{"compound": "Al segregant at the Σ11 (113)[1-10] STGB in fcc Cu", "system": "solute on the Cu site 1.2 Å away from the interface plane, boundary area of 0.85 nm² per solute atom", "method": "r²SCAN", "remark": "this method missed its lab check", "segregation energy from a substitutional site in bulk Cu (negative if bound) [eV]": 0.00}
{"compound": "tBuNH2 adsorbed on Ru(0001), with a full layer of H in fcc hollows", "system": "molecular adsorbate, areal density 0.99 nm⁻²", "method": "vdW-DF2", "remark": "not checked against measurements", "adsorption energy (negative if bound) [eV]": -0.42}
{"compound": "TiN(001)/a-HfO2/TiN(001) stack with 5.2 extra O atoms per nm²", "system": "O atom (bonded to 1 Ti at 1.96 Å and 2 Hf at 2.09 to 2.24 Å; 2.3 Å from the defect's centre; 2.1 Å into the amorphous HfO2 from the electrode's outer plane) at an O vacancy (2.1 Å into the amorphous HfO2 from the electrode's outer plane) in a stack", "method": "PBEsol ΔSCF on r2SCAN geometries", "remark": "atoms' shifts narrowly missed their lab check; one small model of the interface; the stack has a lower, rebuilt form; the oxide's binding energies are probably too high", "core-level O 1s binding energy (from the Fermi level, calibrated to one measured line) [eV]": 530.63}
{"compound": "bimolecular gas-phase insertion step SiH2 + SiCl4 → SiH2ClSiCl3", "method": "ωB97X-D3(BJ)", "reaction entropy at 298 K and 1 bar [J/(mol K)]": -133.2, "zero-point contribution to the reaction enthalpy [kJ/mol]": 16.0}
{"compound": "zinc-blende InP", "space_group": "F-43m", "system": "F on P's site, charge +2, F relaxed off the site, no free-carrier scattering, 1e20 defects/cm³", "method": "r2SCAN + T-matrix and Boltzmann transport", "remark": "this method missed its lab check on dopants that give free carriers; rough, as a distortion around the defect is nearly unstable", "lattice thermal conductivity at 300 K (with only the defect's mass change) [W/(m K)]": 62.6}
{"compound": "N atom transfer from adsorbed CH2C(CH)N to the Al-terminated θ-CuAl2(001) surface, leaving CH2CCH*", "method": "harmonic transition-state theory on r2SCAN+rVV10//rev-vdW-DF2", "remark": "the same calculation in rev-vdW-DF2 missed its lab check on barriers", "log10 of the backward rate constant in s⁻¹ (300 °C, per site at unit coverages)": -5.4}
{"compound": "yttrium platinum boride YPt2B", "space_group": "#180", "method": "r²SCAN", "lattice constant a [Å]": 5.319, "lattice constant c [Å]": 7.971}
{"compound": "Si(001)-(2×1) with SB steps lacking rebonded edge atoms and H passivation away from the reaction site", "system": "reaction SnH4(g) → SnH3* + H* (dissociative adsorption) at two neighbouring atoms of a step's edge (bare Si and bare Si), slab model with a 4.73 nm² lateral cell", "method": "transition-state theory on RPBE//r2SCAN+rVV10", "remark": "r2SCAN+rVV10 missed its lab check on barriers; a barrierless path may exist; a spin crossing wasn't calculated; its electronic state is in doubt", "log10 of the rate of crossing the barrier in s⁻¹ (from the gas at 1 Torr, per free site, 400 °C)": 0.9, "log10 of the rate of crossing the barrier in s⁻¹ (from the gas at 1 Torr, per free site, 600 °C)": 1.5, "log10 of the rate of crossing the barrier in s⁻¹ (from the gas at 1 Torr, per free site, 800 °C)": 1.9, "log10 of the rate of crossing the barrier in s⁻¹ (from the gas at 1 Torr, per free site, 1000 °C)": 2.2}
{"compound": "isolated neutral Sr–Ru atom pair", "system": "lowest-lying state found, unrestricted orbitals", "method": "scalar-relativistic MP2", "remark": "unlike r2SCAN's", "net number of unpaired spins (2 Å apart)": 0.00}
{"compound": "reaction Ru(MeCp)2(g) → Ru(s) + 17/2 C(s) + 7/2 CH4(g)", "method": "RPBE//rev-vdW-DF2", "remark": "this method missed its lab check, putting depositions too far uphill", "electronic reaction energy [eV]": -3.43, "reaction free energy with each gas at 1 bar (200 °C) [eV]": -4.95, "reaction free energy with each gas at 1 bar (300 °C) [eV]": -5.23, "reaction free energy with each gas at 1 bar (400 °C) [eV]": -5.50}
{"compound": "hydroxylated α-Al2O3(1-102), with 4.1 terminal OH and 4.1 bridging OH per nm²", "system": "band of the Al-O stretch of OH bonded to Al (mixed with the motion of the slab's own bonds; 5 modes per cell), 1.2 nm² cell", "method": "GGA-PBEsol", "remark": "not checked against measurements", "infrared intensity (per cell, field normal to the surface) [km/mol]": 130}
{"compound": "single H2S molecule on suspended graphene with a one-ring hexavacancy whose 6 edge carbons are substituted by nitrogen", "system": "at the saddle point for passage through the sheet", "method": "HSE06-D3(BJ) on r2SCAN+rVV10 geometries", "remark": "the molecule can also react with the sheet", "net spin moment [μB]": 0.98}
{"compound": "aqueous speciation reaction [WOF3(OH)(H2O)] + HF = [WOF4(H2O)] + H2O", "method": "PBE0-D3(BJ)/SMD//B3LYP-D4 with 12 explicit outer waters", "remark": "not checked against measurements, and ωB97M-V/SMD's mean absolute error on binding constants is 1.8 log units", "log10 of the equilibrium constant at 25 °C": -6.6}
{"compound": "anatase titania", "space_group": "#141", "system": "titanium–oxygen divacancy (V_Ti–V_O), charge -2, atom: O with 2 Ti at 1.82 Å, 2.0 Å from the defect", "method": "PBEsol ΔSCF on r2SCAN geometries", "remark": "such values missed their lab check; HSE06 may give another structure", "core-level O 1s binding-energy shift (relative to the perfect crystal) [eV]": -0.52}
{"compound": "beta-Si3N4", "space_group": "P63/m", "system": "interstitial Si, net spin 0 μB at charge 0 and 1 μB at charge -1", "method": "HISS", "remark": "the spin is unsure; a lower electronic state was found; one vibration describes it poorly; from an extrapolated curve; such barriers missed their lab check, and real ones can be far lower", "classical capture barrier from the configuration-coordinate curves (electron capture at charge 0) [eV]": 0.04}
{"compound": "gaseous CuCl(thf)", "system": "thf: tetrahydrofuran", "method": "PBE0-D3(BJ)", "dipole moment [D]": 9.43, "HOMO energy [eV]": -6.47, "calculated HOMO-LUMO gap [eV]": 5.71, "zero-point energy [kJ/mol]": 316.4, "standard entropy at 298 K [J/(mol K)]": 395, "harmonic wavenumber of the strongest infrared band [cm-1]": 949}